Computed values

Calculations on KYb$_2$F$_7$ (Cmmm, #65) with DFT-r2SCAN yield an average partial charge on potassium by Bader partitioning of 0.93 e, an average partial charge on ytterbium by Bader partitioning of 2.35 e and an average partial charge on fluorine by Bader partitioning of -0.80 e.
With r²SCAN+U, we obtain for CuHF$_3$ (P2$_1$/c, #14) an average partial charge on copper by Bader partitioning of 1.46 e, an average partial charge on hydrogen by Bader partitioning of 0.75 e and an average partial charge on fluorine by Bader partitioning of -0.74 e.
With DFT-r2SCAN, we obtain for Hf3NiPt2GaAl2 (Amm2) an average partial charge on hafnium by Bader partitioning of 1.74 e, an average partial charge on nickel by Bader partitioning of -2.47 e, an average partial charge on platinum by Bader partitioning of -2.74 e, an average partial charge on gallium by Bader partitioning of -0.19 e and an average partial charge on aluminum by Bader partitioning of 1.46 e.
With DFT-r2SCAN, we obtain for Y5Pd2In (I4/mcm) an average partial charge on yttrium by Bader partitioning of 1.39 e, an average partial charge on palladium by Bader partitioning of -2.20 e and an average partial charge on indium by Bader partitioning of -2.49 e.
With DFT-r2SCAN, we obtain for Ba$_2$Au$_5$In$_3$ (P-4m2, #115) an average partial charge on barium by Bader partitioning of 1.37 e, an average partial charge on gold by Bader partitioning of -0.61 e and an average partial charge on indium by Bader partitioning of 0.09 e.
Calculations on FrAuSe2 (P4/mbm) with r²SCAN+rVV10 yield an average partial charge on francium by Bader partitioning of 0.80 e, an average partial charge on gold by Bader partitioning of 0.11 e and an average partial charge on selenium by Bader partitioning of -0.45 e.
With DFT-r2SCAN, we obtain for YIr$_2$P (I4$_1$/amd, #141) an average partial charge on yttrium by Bader partitioning of 1.83 e, an average partial charge on iridium by Bader partitioning of -0.84 e and an average partial charge on phosphorus by Bader partitioning of -0.15 e.
Calculations on HfMnGe (P-62m) with DFT-r2SCAN yield an average partial charge on hafnium by Bader partitioning of 1.43 e, an average partial charge on manganese by Bader partitioning of 0.15 e and an average partial charge on germanium by Bader partitioning of -1.58 e.
With r²SCAN+U+rVV10, we obtain for BaMnBr$_4$ (I4$_1$/amd, #141) an average partial charge on barium by Bader partitioning of 1.59 e, an average partial charge on manganese by Bader partitioning of 1.32 e and an average partial charge on bromine by Bader partitioning of -0.73 e.
Calculations on BaSnS2 (Pmn21) with r²SCAN+rVV10 yield an average partial charge on barium by Bader partitioning of 1.45 e, an average partial charge on tin by Bader partitioning of 0.97 e and an average partial charge on sulfur by Bader partitioning of -1.21 e.
With DFT-r2SCAN, we obtain for ZrIrP (Pnma, #62) an average partial charge on zirconium by Bader partitioning of 1.68 e, an average partial charge on iridium by Bader partitioning of -0.86 e and an average partial charge on phosphorus by Bader partitioning of -0.82 e.
Calculations on Hf3CoRh2 (P4/mmm) with DFT-r2SCAN yield an average partial charge on hafnium by Bader partitioning of 1.52 e, an average partial charge on cobalt by Bader partitioning of -1.27 e and an average partial charge on rhodium by Bader partitioning of -1.65 e.
Calculations on EuV2O2F8 (P-1) with r²SCAN+rVV10 yield an average partial charge on europium by Bader partitioning of 2.13 e, an average partial charge on vanadium by Bader partitioning of 2.37 e, an average partial charge on oxygen by Bader partitioning of -0.65 e and an average partial charge on fluorine by Bader partitioning of -0.70 e.
Calculations on BaNiIrGa (R3m, #160) with DFT-r2SCAN yield an average partial charge on barium by Bader partitioning of 1.25 e, an average partial charge on nickel by Bader partitioning of -0.19 e, an average partial charge on iridium by Bader partitioning of -1.23 e and an average partial charge on gallium by Bader partitioning of 0.17 e.
With DFT-r2SCAN, we obtain for V$_4$MnIr$_5$ (P4/mmm, #123) an average partial charge on vanadium by Bader partitioning of 1.20 e, an average partial charge on manganese by Bader partitioning of 0.84 e and an average partial charge on iridium by Bader partitioning of -1.13 e.
With r²SCAN+U, we obtain for cubic CsMnF3 (Pm-3m) an average partial charge on cesium by Bader partitioning of 0.91 e, an average partial charge on manganese by Bader partitioning of 1.65 e and an average partial charge on fluorine by Bader partitioning of -0.85 e.